Computed values

ZnEt2 adsorbed on Ge(111), with one Cl on each top Ge atom, undissociated, 0.80 molecules/nm² by rev-vdW-DF2//r2SCAN+rVV10 (remark: not checked against measurements; at best metastable, as a reacted form is lower in r2SCAN+rVV10) → adsorption energy (negative if bound) -0.34 eV
CH3 adsorbed on Si-terminated NbSi2(10-12) precovered with 3.9 Cl per nm², in-plane cell area 1.53 nm² by RPBE//rev-vdW-DF2 (remark: the same calculation in rev-vdW-DF2 missed its lab check on clean surfaces) → adsorption energy E_ads (negative = bound) -2.14 eV, E_ads − E_ads(clean surface), positive if weaker -0.11 eV
Cl2 adsorbed on a bare AlN(10-10) slab, undissociated, 1.08 molecules/nm² by r2SCAN+rVV10 (remark: not checked against measurements; at best metastable, as a reacted form is lower in r2SCAN+rVV10) → adsorption energy (negative if bound) -1.28 eV
ZrCl4 adsorbed on GaN(10-10), with one NH2 on each top Ga and one H on each top N, coverage 1.01 per nm², intact by r2SCAN+rVV10 (remark: not checked against measurements) → adsorption energy (negative if bound) -2.38 eV
MoCl5 on mono-F-terminated Si(100)-(2×1), both dimer atoms carrying one F each, undissociated, 0.85 molecules/nm² by r2SCAN+rVV10 (remark: not checked against measurements; at best metastable, as a reacted form is lower in r2SCAN+rVV10) → adsorption energy (negative if bound) -0.69 eV
(CH3)2NNH2 adsorbed on Mo(110) with an I precoverage of 5.3 nm⁻², in-plane cell area 1.12 nm² by r2SCAN+rVV10//rev-vdW-DF2 (remark: the same calculation in rev-vdW-DF2 missed its lab check on clean surfaces) → adsorption energy E_ads (negative = bound) -1.13 eV, E_ads − E_ads(clean surface), positive if weaker 0.84 eV
SiBr2Cl2/ZrSi2(021) (c < a < b setting, Si-terminated) by r2SCAN+rVV10//rev-vdW-DF2 (remark: the same calculation in rev-vdW-DF2 missed its lab check) → adsorption energy E_ads (negative = bound) -0.46 eV, reaction energy of formation from gaseous HCl, SiH4, HBr and H2 -3.68 eV
InMe3 adsorbed on bare monoclinic ZrO2(001), coverage 0.93 per nm², intact by rev-vdW-DF2//r2SCAN+rVV10 (remark: not checked against measurements; the surface is metastable, as it has a lower form) → adsorption energy (negative if bound) -1.17 eV
atomic I adsorbed on Al-terminated D023-ZrAl3(110) by RPBE//rev-vdW-DF2 (remark: the same calculation in rev-vdW-DF2 missed its lab check) → adsorption energy E_ads (negative = bound) -2.69 eV, E_f (vs. HI(g), H2(g)) -1.65 eV
HF adsorbed on Si-terminated IrSi(011) (axes b < a < c) precovered with 5.1 F per nm², 1.57 nm² cell by rev-vdW-DF2 (remark: this method missed its lab check on clean surfaces) → adsorption energy E_ads (negative = bound) -0.32 eV, E_ads − E_ads(clean surface), positive if weaker 0.01 eV
Si2H6 adsorbed on Ni/Si-terminated NiSi(111) precovered with 1.3 iPr-amd per nm², 1.54 nm² cell, iPr-amd: N,N'-diisopropylacetamidinate by r2SCAN+rVV10//rev-vdW-DF2 (remark: the same calculation in rev-vdW-DF2 missed its lab check on clean surfaces; an adsorbed state may be short-lived) → adsorption energy E_ads (negative = bound) -0.44 eV
Rh(Me-amd)(CO)2 adsorbed on Rh(111) precovered with 7.6 CO per nm², 1.57 nm² cell, Me-amd: N,N'-dimethylacetamidinate by RPBE//rev-vdW-DF2 (remark: the same calculation in rev-vdW-DF2 missed its lab check on clean surfaces) → adsorption energy E_ads (negative = bound) 1.47 eV
SiMe3Cl adsorbed on bare β-Si3N4(10-10), undissociated, 0.76 molecules/nm² by r2SCAN+rVV10 (remark: not checked against measurements; at best metastable, as a reacted form is lower in r2SCAN+rVV10) → adsorption energy (negative if bound) -1.43 eV
Cl2 on the OH/H-terminated Si0.5Ge0.5(100) surface (OH on each dimer's Si, H on its Ge, on alternate sides of the row), undissociated, 0.82 molecules/nm² by ωB97M-V//r2SCAN+rVV10 (remark: not checked against measurements; one random arrangement of the alloy; at best metastable, as a reacted form is lower in r2SCAN+rVV10) → adsorption energy (negative if bound) -0.31 eV
CH3 on Al/Rh-terminated RhAl(110) with 15.8 preadsorbed Rh atoms per nm², in-plane cell area 1.01 nm² by optB88-vdW//rev-vdW-DF2 (remark: the same calculation in rev-vdW-DF2 missed its lab check on clean surfaces) → adsorption energy E_ads (negative = bound) -2.26 eV, E_ads − E_ads(clean surface), positive if weaker -0.43 eV
HCl on the Ni-terminated (100) surface of δ-Ni2Si (axes b < a < c) bearing 5.7 Cl atoms per nm², in-plane cell area 1.05 nm² by RPBE//rev-vdW-DF2 (remark: the same calculation in rev-vdW-DF2 missed its lab check on clean surfaces; an adsorbed state may be short-lived) → adsorption energy E_ads (negative = bound) -0.25 eV
SiCl4 adsorbed on Si-terminated CoSi2(111) precovered with 5.4 Co per nm², in-plane cell area 1.12 nm² by rev-vdW-DF2 (remark: this method missed its lab check on clean surfaces) → adsorption energy E_ads (negative = bound) -1.03 eV
PH3 adsorbed on hydroxylated α-Al2O3(1-102), with 4.1 terminal OH and 4.1 bridging OH per nm², undissociated, 0.82 molecules/nm² by r2SCAN+rVV10 (remark: not checked against measurements) → adsorption energy (negative if bound) -0.95 eV
CF2 adsorption on TiN(111) carrying a complete F overlayer in the positions of the next N plane, undissociated, 1.08 molecules/nm² by vdW-DF2 (remark: not checked against measurements; an idealized termination; a bond of the surface opens) → adsorption energy (negative if bound) 0.04 eV
NH3 on Cp-precovered Ru(10-15) (1.8 Cp/nm²), in-plane cell area 1.69 nm² by RPBE//rev-vdW-DF2 (remark: the same calculation in rev-vdW-DF2 missed its lab check on clean surfaces) → adsorption energy E_ads (negative = bound) -0.41 eV
HBr on Si-terminated tetragonal WSi2(112) in the presence of preadsorbed bromine (6.4 × 10¹⁴ atoms/cm²), in-plane cell area 1.24 nm² by optB88-vdW//rev-vdW-DF2 (remark: the same calculation in rev-vdW-DF2 missed its lab check on clean surfaces; the surface itself rearranges; the layer has a lower arrangement that the search missed) → adsorption energy E_ads (negative = bound) -0.28 eV, E_ads − E_ads(clean surface), positive if weaker 0.06 eV
acetylacetone (enol) adsorbed on GaAs(100)-(2×2), ending in As dimers with one H each, undissociated, 0.78 molecules/nm² by r2SCAN+rVV10 (remark: not checked against measurements) → adsorption energy (negative if bound) -0.63 eV
RuCl2(CO)3 adsorbed on the CH3-precovered Al-terminated RuAl(100) surface (5.6 CH3/nm²), in-plane cell area 1.07 nm² by optB88-vdW//rev-vdW-DF2 (remark: the same calculation in rev-vdW-DF2 missed its lab check on clean surfaces; the layer rearranges into a higher form than its reference, and a lower one may exist) → adsorption energy E_ads (negative = bound) -2.93 eV
MgCp2 adsorbed on a free monolayer of WS2, coverage 0.72 per nm², intact by r2SCAN+rVV10 (remark: not checked against measurements) → adsorption energy (negative if bound) -0.51 eV